Calculated properties

* PrPt intermetallic in Cmcm: Meep, on r2SCAN image contrast of the mask's dense lines 94.5 %, reticle-induced offset in best focus between two pitches 9.1 nm
* gadolinium iridium germanide GdIrGe2 in Immm: Meep, on r2SCAN image contrast of the mask's dense lines 94.3 %, reticle-induced offset in best focus between two pitches 6.2 nm
* cubic ZrAl3: Meep, on r2SCAN image contrast of the mask's dense lines 90.8 %, reticle-induced offset in best focus between two pitches 12.5 nm
* Sr2Au9Zn3 in C222: Meep, on r2SCAN+rVV10 image contrast of the mask's dense lines 96.1 %, reticle-induced offset in best focus between two pitches 9.9 nm
* LaNi2Sn2 intermetallic in I4/mmm: Meep, on r2SCAN image contrast of the mask's dense lines 92.7 %, reticle-induced offset in best focus between two pitches 8.7 nm
* lanthanum scandium telluride LaSc4Te6 in Cmcm: Meep, on r2SCAN image contrast of the mask's dense lines 95.1 %, reticle-induced offset in best focus between two pitches 6.9 nm
* Zr3AsTe3 in R3m: Meep, on r2SCAN+rVV10 image contrast of the mask's dense lines 96.3 %, reticle-induced offset in best focus between two pitches 6.5 nm
* GaSnSb in I4mm: Meep, on r2SCAN+rVV10 image contrast of the mask's dense lines 92.9 %, reticle-induced offset in best focus between two pitches 18.4 nm
* Fe2CoAl intermetallic in Immm: Meep, on r2SCAN image contrast of the mask's dense lines 97.9 %, reticle-induced offset in best focus between two pitches 5.9 nm
* Ni5ZnAl2 intermetallic in Pbam: Meep, on r2SCAN+rVV10 image contrast of the mask's dense lines 95.4 %, reticle-induced offset in best focus between two pitches 6.6 nm
* manganese nickel germanide Mn3Ni7Ge2 in I4/mmm: Meep, on r2SCAN image contrast of the mask's dense lines 95.4 %, reticle-induced offset in best focus between two pitches 8.2 nm
* YScAl intermetallic in P6_3/mmc: Meep, on r2SCAN image contrast of the mask's dense lines 92.3 %, reticle-induced offset in best focus between two pitches 10.3 nm
* MnCo intermetallic in R-3m: Meep, on r2SCAN image contrast of the mask's dense lines 93.3 %, reticle-induced offset in best focus between two pitches 13.4 nm
* Rh2MnAl in Fm-3m: Meep, on r2SCAN image contrast of the mask's dense lines 94.9 %, reticle-induced offset in best focus between two pitches 9.7 nm
* ScPtZn in Cmcm: Meep, on r2SCAN image contrast of the mask's dense lines 92.7 %, reticle-induced offset in best focus between two pitches 10.1 nm
* vanadium nickel silicide VNiSi in Pnma: Meep, on r2SCAN image contrast of the mask's dense lines 96.4 %, reticle-induced offset in best focus between two pitches 6.1 nm